First-principles data

1. InBP2 (P3m1), +1.5% biaxial strain in the (0001) plane: PET-OMat-S (machine-learned potential) atomic volume 18.5 A^3/atom
2. Cu4ScTi (P4/mmm): DFT (LDA) mean density of states in a window of roughly ±0.2 eV centred on EF 0.545 states/eV per atom, largest local magnetic moment (spin contribution) 0.021 μ_B